Computed values

1. amorphous SiO2 with 4.1 OH per nm², band of the Si-O stretch of OH bonded to Si (mixed with the motion of the slab's own bonds; bend of OH bonded to Si; 5 modes per cell) at the reacting site before the step O-H* + HfCl4 → O-HfCl3* + HCl, 1.5 nm² cell: r²SCAN+rVV10 (remark: such values missed their lab check in r2SCAN+rVV10; one small patch, and a learned potential made the glass) lowest harmonic normal-mode frequency within the band 941 cm-1, ν̃_harm of the band's highest-wavenumber component 986 cm-1, vibrational wavenumber (harmonic, probing field normal to the surface) 973 cm-1, ω$_{harm}$ (E ∥ surface) 957 cm-1
2. c-[CH$_{2}$CHCHCHCHCHCHCH]* + O* → c-[CCHCH$_{2}$CHCHCHCHCH]* + OH* on Rh(100): harmonic transition-state theory on optB88-vdW//rev-vdW-DF2 (remark: the same calculation in rev-vdW-DF2 missed its lab check on barriers) log₁₀(k$_{1}$/s⁻¹), forward step, per site with θ = 1 for each adsorbed reactant, T = 200 °C 2.3, log₁₀(k$_{1}$/s⁻¹), forward step, per site with θ = 1 for each adsorbed reactant, T = 300 °C 4.0, log₁₀(k$_{1}$/s⁻¹), forward step, per site with θ = 1 for each adsorbed reactant, T = 400 °C 5.3, log10 of the site-normalized backward rate constant in s⁻¹ at unit coverages, 300 °C 6.3
3. gaseous H2SO4, name: sulfuric acid: G0W0@ωB97X-D3(BJ)//ωB97X-D3(BJ) electron binding energy of occupied level 7, numbered downward from the highest with degenerate levels taken together 17.9 eV, electron binding energy of occupied level 8, numbered downward from the highest with degenerate levels taken together 18.3 eV
4. hydroxylated tetragonal SrTiO3(001), SrO-ended, with 3.3 OH that bridge two Sr and 3.3 lattice OH per nm², etch step HCl(g) → Cl (on 2 Sr) + H (on 1 OH), with the surface's Sr-O parted (HCl splitting its H-Cl bond, starting over Sr and O), 1.21 nm² cell: ωB97M-V//r²SCAN+rVV10 (remark: not checked against measurements; the surface is metastable, as it has a lower form) reaction energy ΔE$_{r}$ from the isolated reactants to the product -1.75 eV, overall reaction energy of the same dissociative step from non-interacting reactants to the most stable final state found (which may not be bonded as written) -2.15 eV